First-principles data

La2Fe2Te5 (space group No. 36) by r2SCAN+DMFT at 600 K with no U on the anions (remark: with a gap that is probably too wide) → threshold energy hν for an absorption coefficient of 5 per μm (insulator, DMFT) 1.2 eV, DMFT-calculated solar absorptivity of the insulator at a film thickness of 200 nm 75 %, absorption coefficient at a wavelength of 633 nm from dynamical mean-field theory 13.5 per μm, DMFT reflectance at 633 nm 34 %